{"formula": "SnO2 (P42/mnm) with Si on 2.08% of the Sn sites (5.7×10²⁰ cm⁻³)", "case": "periodic array of neutral dopants, at the undoped r2SCAN lattice, no spin-orbit coupling", "xc": "r²SCAN", "remark": "not checked against measurements", "shift of the valence band edge on doping (aligned at the host's cores) [eV]": 0.093, "spectral weight kept by the valence band edge [%]": 80, "share of the valence band edge on Si [%]": 0.0, "shift of the conduction band edge on doping (aligned at the host's cores) [eV]": -0.025, "spectral weight kept by the conduction band edge [%]": 100, "share of the conduction band edge on Si [%]": 0.7}
{"formula": "reorganized form of the bare monoclinic HfO2 (001) facet after HBr adsorption to a coverage of 0.9 nm⁻²", "case": "1.05 nm² cell", "xc": "rev-vdW-DF2//r2SCAN+rVV10", "shift of the vacuum level from the unmodified surface (against the potential deep in the slab) [eV]": -0.29}